Simulation summary

| Crystal | Space group | System | Theory | Remark | Result |
|---|---|---|---|---|---|
| gaseous RuCpEt | - | name: (cyclopentadienyl)(ethyl)ruthenium | B2GP-PLYP-D3(BJ)//ωB97X-D3(BJ) | not checked against measurements | vertical ionization energy 6.87 eV; adiabatic ionization energy 6.55 eV; vertical electron affinity 0.26 eV; adiabatic electron affinity 0.46 eV; anion vertical detachment energy 0.65 eV |
| zinc-blende phase of AlN in which magnesium substitutes for 8.33% of the cations and oxygen for 8.33% of the anions | - | zero external stress, random alloy modelled by one Al₄₄Mg₄N₄₄O₄ SQS | HSE06 on r²SCAN+rVV10 geometries | not checked against measurements | energy relative to the wurtzite phase 47.5 meV per formula unit |
| dissociation of adsorbed CH₂CO into adsorbed CHCO and H on Co(0001) | - | - | RPBE//rev-vdW-DF2 | - | activation barrier from the adsorbed reactant 0.38 eV; energy of the transition state relative to the gas-phase reactant 0.01 eV |
| gas-phase reaction SiCl(CH3)3 + Si(OCH3)(OSiH3)3 → Si(CH3)3(OSi(OSiH3)3) + CH3Cl | - | second reactant: a molecular model of a methoxy group; surface modeled: silica | ωB97M-V//ωB97X-D3(BJ) | - | Eckart tunneling factor at the highest transition state (100 °C) 1.2; Eckart tunneling factor at the highest transition state (200 °C) 1.1; Eckart tunneling factor at the highest transition state (300 °C) 1.1; Eckart tunneling factor at the highest transition state (400 °C) 1.1 |
| gas-phase reaction Zr(N(CH3)2)4 + SiH3OH → Zr(N(CH3)2)3(OSiH3) + HN(CH3)2 | - | second reactant: a molecular model of a lone silanol, in its smallest model; surface modeled: silica | ωB97X-D3(BJ) | - | reaction entropy at 298 K and 1 bar 12.2 J/(mol K); zero-point contribution to the reaction enthalpy 6.8 kJ/mol |
| gaseous MoO2I2 | - | name: diiododioxomolybdenum | B2GP-PLYP-D3(BJ)//ωB97X-D3(BJ) | not checked against measurements; probably a little low, as the bonds to iodine come out too short | vertical electron affinity 1.96 eV; anion vertical detachment energy 2.69 eV |
| the gas-phase dissociative ionization e⁻ + FeCpCl(CO) → FeCp(CO) + Cl⁺ + 2 e⁻ | - | - | r²SCAN-D4//ωB97X-D3(BJ) | not checked against measurements; a ground state's spin is unsure | thermochemical threshold energy at 0 K 16.51 eV |
| reaction of GeCl₃–OGeH₃ (model compound for GeO₂) with HF and the H₃O⁺ ion that cleaves the Ge–O linkage in water | - | 3 extra explicit H2O, [preassociated etchant] = 1 M, associative mechanism | ωB97M-V/C-PCM//B3LYP-D4 | this method missed its lab check; in ωB97M-V/SMD it lies below a neighboring minimum, so is no barrier from that side | Gibbs energy of the second transition state relative to the separated reactants (H transfer, 25 °C) 46.5 kJ/mol |
| Ir(111), with a quarter layer of O in fcc hollows (2×2) | - | surface O atom (bonded to 2 Ir, and to Ta of the adsorbate; 0.5 Å above the adsorbate-free surface's top heavy atom) beside reacted Ta(NMe2)5 (split into C10H28N5Ta (on Ir and O) and 2 × H (on Ir)), coverage 0.98 per nm² | r²SCAN ΔSCF on r²SCAN+rVV10 geometries | its lab check passed, but had no case like this; other products may be lower | core-level O 1s binding energy (from the Fermi level, calibrated to one measured line) 529.65 eV |
| the gas-phase reaction SnMe2 → SnMe + Me | - | - | ωB97M(2)//PBE0-D3(BJ) | spin-orbit coupling is treated only roughly | bond dissociation enthalpy at 298 K 234.1 kJ/mol |
| α-Al₂O₃ | R-3c, #167 | As_Al center, q = -2 | r2SCAN | such values missed their lab check | initial-state O 1s binding-energy shift from the perfect crystal (mean over 3 atoms 2.0 Å from the defect's centre) -0.81 eV; initial-state O 1s binding-energy shift from the perfect crystal (mean over 3 atoms 2.8 Å from the defect's centre, the lower in value of 2 sorts there) -1.83 eV; initial-state O 1s binding-energy shift from the perfect crystal (mean over 3 atoms 2.8 Å from the defect's centre, the higher in value of 2 sorts there) -0.59 eV; initial-state O 1s binding-energy shift from the perfect crystal (mean over 3 atoms 4.7 Å from the defect's centre) -0.96 eV |
| the aqueous cleavage of the Si-N bond of Si(NH2)(OH)2-NH2 (a cluster model of silicon nitride) by water | - | 3 further explicit waters, in pure water, associative path | ωB97M-V/SMD//B3LYP-D4 | this method missed its lab check | Gibbs energy of the reactant complex relative to the separated reactants (25 °C) 9.0 kJ/mol; Gibbs energy of the first transition state relative to the separated reactants (Si-O forms, 25 °C) 54.1 kJ/mol; Gibbs energy of the first intermediate relative to the separated reactants (adduct, 25 °C) 52.7 kJ/mol; Gibbs energy of the second transition state relative to the separated reactants (H transfer, 25 °C) 56.9 kJ/mol; Gibbs energy of the second intermediate relative to the separated reactants (adduct, 25 °C) 56.0 kJ/mol; Gibbs energy of the third intermediate relative to the separated reactants (adduct, 25 °C) -7.3 kJ/mol |